Simulation summary

Within the Bethe-Salpeter equation (on r²SCAN's bands), Sr(HF2)2 (P4/mmm) (gap: G0W0) is found to have a Bethe-Salpeter binding energy Eb of the first singlet exciton of 1.994 eV, an energy of the first bright exciton relative to the lowest singlet exciton of 492 meV, an offset above S1 of the lowest singlet exciton that is not optically dark of 492 meV, a first bright exciton's total oscillator strength of 3.67 per nm³, an oscillator strength f of the lowest-energy bright exciton, maximized over light polarization of 11.0 per nm³ and a ΔEST of 238.3 meV.
SiPCl (Pca21, no. 29) was studied in the Bethe-Salpeter equation (on r²SCAN's bands), where its Bethe-Salpeter binding energy Eb of the first singlet exciton equals 0.517 eV, its energy of the first bright exciton relative to the lowest singlet exciton equals 167 meV, its first bright exciton's total oscillator strength equals 2.45 per nm³ and its ΔEST equals 190.6 meV.
Si6B2As4O21 (P3, no. 143) (gap: G0W0) was studied in the Bethe-Salpeter equation (on r²SCAN's bands), where its Bethe-Salpeter binding energy Eb of the first singlet exciton equals 1.475 eV, its energy of the first bright exciton relative to the lowest singlet exciton equals 0.000 meV, its offset above S1 of the lowest singlet exciton that is not optically dark equals 0.000 meV, its first bright exciton's total oscillator strength equals 0.24 per nm³, its oscillator strength f of the lowest-energy bright exciton, maximized over light polarization equals 0.4 per nm³ and its ΔEST equals 1227.7 meV.
ScRh(BO3)2 (R-3, no. 148) was studied in the Bethe-Salpeter equation (on r²SCAN's bands), where its Bethe-Salpeter binding energy Eb of the first singlet exciton equals 1.813 eV, its energy of the first bright exciton relative to the lowest singlet exciton equals 1527 meV, its offset above S1 of the lowest singlet exciton that is not optically dark equals 1392 meV, its first bright exciton's total oscillator strength equals 0.13 per nm³, its oscillator strength f of the lowest-energy bright exciton, maximized over light polarization equals 0.2 per nm³ and its ΔEST equals 525.6 meV.
InBF4 (Pbcn) was studied in the Bethe-Salpeter equation (on r²SCAN's bands), where its Bethe-Salpeter binding energy Eb of the first singlet exciton equals 1.381 eV, its energy of the first bright exciton relative to the lowest singlet exciton equals 0.000 meV, its offset above S1 of the lowest singlet exciton that is not optically dark equals 0.000 meV, its first bright exciton's total oscillator strength equals 5.84 per nm³, its oscillator strength f of the lowest-energy bright exciton, maximized over light polarization equals 17.5 per nm³ and its ΔEST equals 1867.9 meV.
Na7Co3Al4O14 (C2/m, no. 12) was studied in the Bethe-Salpeter equation (on r²SCAN's bands), where its Bethe-Salpeter binding energy Eb of the first singlet exciton equals 2.529 eV, its energy of the first bright exciton relative to the lowest singlet exciton equals 1682 meV, its offset above S1 of the lowest singlet exciton that is not optically dark equals 1299 meV, its first bright exciton's total oscillator strength equals 0.13 per nm³, its oscillator strength f of the lowest-energy bright exciton, maximized over light polarization equals 0.4 per nm³ and its ΔEST equals 720.2 meV.
Within the Bethe-Salpeter equation (on r²SCAN's bands), CsCuZrCl6 (R3m, no. 160) is found to have a Bethe-Salpeter binding energy Eb of the first singlet exciton of 1.053 eV, an energy of the first bright exciton relative to the lowest singlet exciton of 0.000 meV, a first bright exciton's total oscillator strength of 0.64 per nm³ and a ΔEST of 52.9 meV.
Within the Bethe-Salpeter equation (on r²SCAN's bands), RbHSO4 (P1, no. 1) (gap: G0W0) is found to have a Bethe-Salpeter binding energy Eb of the first singlet exciton of 1.604 eV, an energy of the first bright exciton relative to the lowest singlet exciton of 737 meV, a first bright exciton's total oscillator strength of 0.16 per nm³, an oscillator strength f of the lowest-energy bright exciton, maximized over light polarization of 0.5 per nm³ and a ΔEST of 308.8 meV.
Within the Bethe-Salpeter equation (on r²SCAN's bands), GaHF2 (I4mm, no. 107) is found to have a Bethe-Salpeter binding energy Eb of the first singlet exciton of 1.200 eV, an energy of the first bright exciton relative to the lowest singlet exciton of 0.000 meV, a first bright exciton's total oscillator strength of 1.97 per nm³, an oscillator strength f of the lowest-energy bright exciton, maximized over light polarization of 5.9 per nm³ and a ΔEST of 861.3 meV.
Ba2YPaO6 (Fm-3m, no. 225) (gap: HSE06) was studied in the Bethe-Salpeter equation (on r²SCAN's bands), where its Bethe-Salpeter binding energy Eb of the first singlet exciton equals 1.417 eV and its ΔEST equals 304.4 meV.
Within the Bethe-Salpeter equation (on r²SCAN's bands), hieratite (K2SiF6) is found to have a Bethe-Salpeter binding energy Eb of the first singlet exciton of 2.052 eV, an energy of the first bright exciton relative to the lowest singlet exciton of 720 meV, a first bright exciton's total oscillator strength of 11.78 per nm³ and a ΔEST of 310.3 meV.
Within the Bethe-Salpeter equation (on r²SCAN's bands), N2O5 (C2/c, no. 15) (gap: G0W0) is found to have a Bethe-Salpeter binding energy Eb of the first singlet exciton of 4.191 eV, an energy of the first bright exciton relative to the lowest singlet exciton of 1566 meV, an offset above S1 of the lowest singlet exciton that is not optically dark of 684 meV, a first bright exciton's total oscillator strength of 0.15 per nm³, an oscillator strength f of the lowest-energy bright exciton, maximized over light polarization of 0.5 per nm³ and a ΔEST of 536.5 meV.
KCaCl3 (Pm-3m) (gap: G0W0) was studied in the Bethe-Salpeter equation (on r²SCAN's bands), where its Bethe-Salpeter binding energy Eb of the first singlet exciton equals 0.983 eV, its energy of the first bright exciton relative to the lowest singlet exciton equals 0.000 meV, its first bright exciton's total oscillator strength equals 11.68 per nm³, its oscillator strength f of the lowest-energy bright exciton, maximized over light polarization equals 11.7 per nm³ and its ΔEST equals 156.9 meV.
YBS3 (R32, no. 155) was studied in the Bethe-Salpeter equation (on r²SCAN's bands), where its Bethe-Salpeter binding energy Eb of the first singlet exciton equals 0.608 eV, its E(first bright exciton) − E(S1) equals 129 meV, its first bright exciton's total oscillator strength equals 0.89 per nm³, its oscillator strength f of the lowest-energy bright exciton, maximized over light polarization equals 1.3 per nm³ and its ΔEST equals 164.3 meV.
Within the Bethe-Salpeter equation (on r²SCAN's bands), AuAlBr4 (P-42c) is found to have a Bethe-Salpeter binding energy Eb of the first singlet exciton of 0.805 eV, an energy of the first bright exciton relative to the lowest singlet exciton of 0.000 meV, a first bright exciton's total oscillator strength of 1.12 per nm³, an oscillator strength f of the lowest-energy bright exciton, maximized over light polarization of 3.4 per nm³ and a ΔEST of 620.3 meV.
CsIF6 (R-3, no. 148) was studied in the Bethe-Salpeter equation (on r²SCAN's bands), where its Bethe-Salpeter binding energy Eb of the first singlet exciton equals 2.287 eV, its energy of the first bright exciton relative to the lowest singlet exciton equals 0.000 meV, its first bright exciton's total oscillator strength equals 2.10 per nm³ and its ΔEST equals 1697.2 meV.